{"formula": "NiTeO4", "sg": "No. 14", "xc": "HSE06 hybrid DFT", "net magnetic moment [μB/atom]": 0.00}
{"formula": "LuPtIn", "sg": "No. 189", "xc": "r2SCAN meta-GGA", "net magnetic moment [μB/atom]": 0.00}
{"formula": "BaZnAs2O5", "sg": "P-1", "xc": "r2SCAN meta-GGA", "net magnetic moment [μB/atom]": 0.00}
{"formula": "YCrMoN4", "sg": "No. 8", "xc": "r2SCAN meta-GGA", "remark": "the magnetic order is undecided", "net magnetic moment [μB/atom]": 0.42}
{"formula": "In3B4", "sg": "C2/m", "xc": "DFT (PBEsol)", "net magnetic moment [μB/atom]": 0.00}
{"formula": "SrGe4", "sg": "P-3m1", "xc": "r2SCAN+rVV10", "net magnetic moment [μB/atom]": 0.00}
{"formula": "CaIr3", "sg": "P63/mmc", "xc": "r2SCAN meta-GGA", "net magnetic moment [μB/atom]": 0.00}
{"formula": "Ni2BeB3", "sg": "No. 194", "xc": "r2SCAN meta-GGA", "net magnetic moment [μB/atom]": 0.00}
{"formula": "Ho3Mn9Co2B4", "sg": "No. 191", "xc": "r2SCAN meta-GGA", "remark": "4f moments left out", "net magnetic moment [μB/atom]": 1.46}
{"formula": "Na2RaSiO4", "sg": "No. 121", "xc": "r2SCAN meta-GGA", "net magnetic moment [μB/atom]": 0.00}
{"formula": "Tl3GaSb4", "sg": "No. 8", "xc": "r2SCAN+rVV10", "net magnetic moment [μB/atom]": 0.00}
{"formula": "Li3Fe2O5", "sg": "No. 15", "xc": "r2SCAN+U", "net magnetic moment [μB/atom]": 0.00}